We ran r2SCAN on a neutral P vacancy in BaPdP (P-6m2, hexagonal) (24 atoms per supercell) (remark: doubtful) and found that its D(E) averaged from about 0.4 eV below to about 0.4 eV above E_F is 0.398 states/eV per atom. When neutral interstitial Si in MgRuSi4 (Fmmm, orthorhombic) (24 atoms per supercell) is calculated with LDA (remark: doubtful: the cell, or its vacuum, may be too small for this result), the D(E) averaged from about 0.4 eV below to about 0.4 eV above E_F is 0.257 states/eV per atom.